First-principles data

When GaAl2As3 (space group R3, no. 146) is calculated with HSE, the ΔEf is -0.6 eV/atom.